Computed values

Q³ α-cristobalite SiO2(101) surface (4.9 SiOH nm⁻²), band of the bend of OH bonded to Si (the 2nd highest in wavenumber of 4 such; one mode per cell) at the reacting site after the step O-Ru(C5H5)* + HCOOH → O-Ru(O2CH)* + CpH (earlier: RuCp2 binds at O-H and loses Cp as CpH), cell area 1.6 nm²
functional: rev-vdW-DF2
remark: such values missed their lab check in r2SCAN+rVV10; the product may have lower forms
harmonic wavenumber: 985 cm-1